DFT results

Within r2SCAN+U, Ti2Si2O7 (space group C2/m) is found to have an energy of formation of -3.1 eV per atom.